Calculated properties

Calculations on the gas-phase silylation Cu(hfac)(cod) + SiH4 → Cu(SiH3)(cod) + Hhfac (Hhfac: hexafluoroacetylacetone (enol), cod: 1,5-cyclooctadiene, hfac: hexafluoroacetylacetonate) with r²SCAN-D4//ωB97X-D3(BJ) (remark: not checked against measurements; the saddle lies below the separated products) yield an activation enthalpy at 298 K relative to the separated reactants on the singlet surface of 105.7 kJ/mol.
Calculations on the reaction AlH3(N(CH3)3)* → AlH3* + N(CH3)3* on Ir(111) precovered with 3.1 acac per nm² (1.61 nm² cell, acac: acetylacetonate) with harmonic transition-state theory on optB88-vdW//rev-vdW-DF2 (remark: the same calculation in rev-vdW-DF2 missed its lab check on clean surfaces' barriers; the layer has a lower arrangement that the search missed; the barrier may be far too high, as the path may not begin at the reactant's lowest pose; the layer rearranges into a higher form than its reference, and a lower one may exist; the search may have missed a lower arrangement of the layer; any barrier to entering the layer is left out; only an estimate, as no saddle converged; may be too fast, as any rise to the separated fragments isn't counted) yield a log10 γ (reaction probability per gas-phase collision with the surface, no blocking by the layer, 300 °C) of 0.0.
With HSE06, we obtain for Al-site Zr (Zr_Al) in α-Al2O3 (R-3c, No. 167) (total spin moment of 0 μB in the +1 charge state and 1 μB in the 0 charge state) (remark: such values missed their lab check) a PL band width W(0 K) for hole capture by the 0 state of 0.73 eV.
Calculations on a surface Hf atom (bonded to 4 O and 2 F, and to N of the adsorbate; 1.0 Å below the adsorbate-free surface's top heavy atom) beside intact adsorbed NH3 on monoclinic HfO2(001) after fluorination, with 7.6 F atoms/nm² in bridge sites (areal coverage of 0.95 per square nanometer) with HSE06 ΔSCF on r²SCAN+rVV10 geometries (remark: its lab check passed, but had no case like this; one of several forms of this termination; the surface is metastable, as it has a lower form; its calibration, in a metal, may not carry over; less sure for a transition metal in a compound) yield a Hf 4f7/2 binding energy (referenced to the vacuum level of the adsorbate-free surface, calibrated to one measured line) of 22.63 eV.
Calculations on an O atom (bonded to 2 In and 2 Ga; 3.23 Å from the defect) at interstitial H (charge -1; as H on metal; nearest metals Ga at 1.8 Å, In at 2.1 Å, In at 2.3 Å, In at 3.0 Å and Ga at 3.3 Å) in amorphous In-Ga mixed oxide with a molar In-to-Ga ratio of 1:1 with r2SCAN (remark: such values missed their lab check; a learned potential made the glass; usually not the lowest form at this charge) yield a nuclear quadrupole coupling constant C_Q of ¹⁷O of 2.45 MHz and an EFG asymmetry parameter η of 0.44.
Calculations on HI adsorbed on Ru(0001) precovered with 1.9 (EtCp) per nm² (1.59 nm² cell) with rev-vdW-DF2 yield a net charge of the adsorbed species by Bader analysis of -0.05 e, an adsorption-induced work function shift Δφ of -0.12 eV and a highest harmonic vibrational frequency of the adsorbate of 1274 cm^-1.
Calculations on an ordered monolayer of the alcohol C12H26O (R-OH → RO* + H*, R = dodecyl, H* on a surface anion) on bare wurtzite ZnO(10-10) with rev-vdW-DF2 (remark: not checked against measurements; a small difference, which magnifies errors; at one density or more, protons moved, so the layer isn't quite the equation's product) yield an energy change per molecule added on taking the packing density from 2.98 to 3.98 per nm² (negative if energy is released) of -2.4 eV and an energy change per molecule added on taking the packing density from 3.98 to 4.47 per nm² (negative if energy is released) of -2.0 eV.
Calculations on the Mo-vacancy pair (Mo_W–Va_S) in 2H-WS2 (2H polytype, at the measured lattice, charge 0, atom: Mo with 5 S at 2.37 to 2.40 Å and 2 W at 3.03 Å, part of the defect) with r2SCAN yield a ground-state Bader charge of Mo of 1.08 e.
Calculations on a C atom (in CH5OSi; bonded to 3 H and Si) of the adsorbed product of the step O-SiHMe(OEt)* + H2O → O-SiHMe(OH)* + EtOH (earlier: SiHMe(OEt)2 binds at O-H and loses OEt as EtOH) on a-SiO2 (4.1 OH/nm²) (areal coverage of 0.69 per square nanometer) with PBEsol ΔSCF on r²SCAN+rVV10 geometries (remark: not checked against measurements; one small patch, and a learned potential made the glass; the surface is metastable, as it has a lower form; the product may have lower forms) yield a core-level C 1s binding-energy shift (relative to C bonded to 3 H and Si in gaseous SiHMe(OEt)2) of 0.08 eV.
With LAK on r²SCAN geometries, we obtain for a Zn atom (bonded to 4 O; 2.39 Å from the defect) at interstitial H (charge +1; as a hydroxyl; nearest metals Zn at 2.4 Å, Zn at 2.5 Å, Zn at 2.6 Å, Zn at 2.6 Å and Ga at 2.8 Å) in amorphous Ga-Zn mixed oxide with a molar Ga-to-Zn ratio of 1:5 (remark: such values missed their lab check; a learned potential made the glass; the sign means little, as η is near 1) a C_Q(⁶⁷Zn) of 15.1 MHz.
With r2SCAN, we obtain for a Zn atom (neighbours O at 1.88, 1.91, 2.01 and 2.31 Å; nearest metal Ga at 2.89 Å; 2.7 Å from the defect) at interstitial H (charge +1; as a hydroxyl; nearest metals Ga at 2.4 Å, Ga at 2.4 Å, Ga at 2.6 Å, Zn at 2.7 Å and Zn at 3.1 Å) in amorphous Ga-Zn mixed oxide with a molar Ga-to-Zn ratio of 5:1 (remark: such values missed their lab check; a learned potential made the glass; the sign means little, as η is near 1) a C_Q(⁶⁷Zn) of -38.0 MHz and an EFG asymmetry parameter η of 0.98.
With RPBE//rev-vdW-DF2, we obtain for the decomposition of surface-bound SiHF2 to surface-bound SiHF and F on Si-terminated ZrSi2(021) (c < a < b) an activation energy (Ea) relative to the adsorbed reactant state of 1.14 eV.
Calculations on Si2H6 adsorbed on an IrSi(011) slab (axes b < a < c), Si-terminated and precovered with 5.1 F per nm² (in-plane cell area 1.57 nm²) with optB88-vdW//rev-vdW-DF2 (remark: the same calculation in rev-vdW-DF2 missed its lab check on clean surfaces; an adsorbed state may be short-lived; it may split as it lands) yield an adsorption energy, with more negative values meaning stronger binding of -0.87 eV.
With HSE06, we obtain for the Ga-vacancy pair (Ga_Hf–Va_O) in HfZrO4 (Pc, No. 7) (polar orthorhombic phase, Hf and Zr in alternate (001) planes, charge -2, spin 1/2, on the O site with 2 Hf and 1 Zr at a mean 2.11 Å, about C1 symmetry, nucleus: Ga with 2 O at 1.97 to 2.04 Å, part of the defect, 3.05 Å from the atom with the most spin) (remark: the isotropic part lacks core polarization) a ⁶⁹Ga isotropic hyperfine coupling of 669 MHz and a dipolar hyperfine coupling T(⁶⁹Ga) (A∥ = A_iso + 2T) of 54.6 MHz.
Calculations on an O atom (bonded to 1 In and 2 Ga; 3.59 Å from the defect) at an O vacancy with one H 2.8 Å away (charge -1; as H on metal; the missing O was bonded to 3 Ga; the metals nearest to the vacant site are Ga at 1.5 Å, Ga at 1.7 Å, Ga at 2.2 Å, Ga at 3.2 Å and Ga at 3.3 Å) in amorphous In-Ga mixed oxide with a molar In-to-Ga ratio of 1:5 with r2SCAN (remark: such values missed their lab check; a learned potential made the glass; metals trap two of the electrons, and in HSE06 such forms are almost never as stable as charge +1) yield a nuclear quadrupole coupling constant C_Q of ¹⁷O of 4.37 MHz and an EFG asymmetry parameter η of 0.87.
With r²SCAN+rVV10, we obtain for the reaction H2O(g) → OH* + H* (dissociative adsorption) at the two atoms of one dimer (bare Ge and bare Ge) on otherwise Cl-covered Ge(001) with a (2×1) reconstruction (A = 2.56 nm² per surface cell) a formed O-Ge bond length in the final state (FS) of 1.78 Å and a formed H-Ge bond length in the final state (FS) of 1.53 Å.
With HSE06 on r²SCAN geometries, we obtain for a Ga atom (neighbours O at 1.86, 1.86, 1.86 and 1.97 Å; nearest metal Ga at 2.83 Å; 3.33 Å from the defect) at an O vacancy (charge +2; the missing O was bonded to 1 Ga and 3 Zn; nearest metals Zn at 1.7 Å, Zn at 2.4 Å, Ga at 2.4 Å, Zn at 3.0 Å and Ga at 3.3 Å) in a-InGaZnO (In:Ga:Zn = 1:1:2) (remark: such values missed their lab check; a learned potential made the glass; includes a lasting rearrangement of the glass) a gallium-71 quadrupolar coupling C_Q of 39.0 MHz and an EFG asymmetry parameter η of 0.40.
With r2SCAN, we obtain for W-doped Zn2SnO4 (P4122) with 6.25% of the Sn sites substituted (7.7×10²⁰ cm⁻³) (neutral dopants arranged periodically, fixed undoped r2SCAN cell, without spin-orbit interaction) (remark: not checked against measurements; dopant states pin the Fermi level, so the carrier count is an estimate) a scattering potential of the dopant for conduction electrons (product of cell volume and r.m.s. matrix element, wave vector change 0.63 Å⁻¹, 1.11 eV from the band edge) of 46 eV Å³.
Calculations on Zr-site Be (Be_Zr) in monoclinic ZrO2 (P2_1/c, No. 14) (total spin moment of 1 μB in the -1 charge state and 0 μB in the -2 charge state) with DD-r²SCAN (remark: it has rearranged away from the named sites; one charge is never the lowest (negative U); from an extrapolated curve; such barriers missed their lab check, and real ones can be far lower) yield a Marcus activation energy for electron capture by the defect in charge state -1 of 1.98 eV.
Calculations on the band of the antisymmetric C-H stretch of CH3 bonded to N (mixed with the antisymmetric C-H stretch of CH3 bonded to C; the higher in wavenumber of 2 such; 2 modes per cell) at the reacting site after the step Si-H* + Mo(NtBu)2(NMe2)2 → Si-Mo(NtBu)2(NMe2)* + HNMe2 on Si(100)-(2×1):H with one H bonded to each Si of every dimer (in-plane cell area of 1.2 nm²) with PBEsol (remark: the product may have lower forms) yield a mean bond distance of the stretching bonds of 1.101 Å.
Calculations on an intermediate of the gas-phase ligand exchange Mo((CH3)3CN)2(N(CH3)2)2 + AlH3 → MoH((CH3)3CN)2(N(CH3)2) + AlH2(N(CH3)2) (singlet, with both the old and the new bonds) with r²SCAN-D4//ωB97X-D3(BJ) (remark: not checked against measurements) yield a H_rel (298 K, separated reactants as zero) of -148.3 kJ/mol.
Calculations on the reaction NiCp(NO)* + H* → Ni(NO)* + CpH* on Si-terminated NiSi2(111) precovered with 7.8 H per nm² (in-plane cell area 1.15 nm²) with RPBE//rev-vdW-DF2 (remark: the layer rearranges into a higher form than its reference, and a lower one may exist; the surface itself rearranges; DFT didn't follow the whole path) yield an activation energy relative to the separately adsorbed reactants of 0.98 eV.
Calculations on the reaction SiH3SiHSiH3* → SiH3SiH* + SiH3* on Si/Ti-terminated Ti5Si3(0001) with RPBE//rev-vdW-DF2 (remark: the program warned about an electronic state; the barrier may be far too high, as the top wasn't joined to the reactant; no saddle, as the path falls straight to the products) yield a proposed-path barrier height above the adsorbed initial state of 0.55 eV.
With a collision-limit estimate on ωB97M-V//PBE0-D3(BJ), we obtain for the gas-phase reaction TaCl5(NCMe) → TaCl5 + MeCN (NCMe: acetonitrile) (remark: not checked against measurements) an upper-limit estimate of log10(k∞ / s⁻¹) at T = 200 °C of 8.8, an upper-limit estimate of log10(k∞ / s⁻¹) at T = 300 °C of 10.3 and an upper-limit estimate of log10(k∞ / s⁻¹) at T = 400 °C of 11.4.